Calculated properties

We ran DFT (r2SCAN) on a Ga atom (bonded to 5 O; to 4 O without the defect; 2.45 Å from the defect) at interstitial H (charge +1; as a hydroxyl; nearest metals Ga at 2.4 Å, Ga at 2.6 Å, In at 2.8 Å, In at 3.1 Å and Zn at 3.3 Å) in InGaZnO4 in a low-density amorphous state at 5.24 g/cm³ (remark: such values missed their lab check; a learned potential made the glass; includes a lasting rearrangement of the glass; the sign means little, as η is near 1) and found that its C_Q(⁷¹Ga) is 15.5 MHz and its quadrupole asymmetry parameter η is 0.90.
We ran HSE06 ΔSCF on r²SCAN+rVV10 geometries on a C atom (bonded to 2 H and C, and to Si of the surface) of intact adsorbed C2H4 on adsorbate-free (100) surface of Si0.5Ge0.5 with p(2×2)-ordered tilted dimers (adsorbate coverage of 0.82 per nm²) (remark: one random arrangement of the alloy) and found that its binding energy E_b of the carbon 1s level with respect to the vacuum level of the surface without adsorbates (calibrated to one measured line) is 288.73 eV.
When ring-closed CH2CH2CH2CH2CH2 adsorbed on the aluminum-terminated (10-11) face of Ni2Al3 is calculated with detailed balance with unit sticking on rev-vdW-DF2 (remark: this method missed its lab check on binding energies), the log10 of the rate constant for desorption in s⁻¹ at 200 °C is 11.4, the log10 of the rate constant for desorption in s⁻¹ at 300 °C is 12.0 and the log10 of the rate constant for desorption in s⁻¹ at 400 °C is 12.4.
When a Si dangling bond (backed by three Si, a centre of the Pb family) near the interface of SiO2/Si(001) interface (0.9 Å into the Si from interface 1, total charge 0, reaction: Si-H + H2O → Si-OH + H2) is calculated with HISS (remark: one path at one site in one model; not checked against measurements), the back-reaction barrier, E_b,rev is 2.14 eV.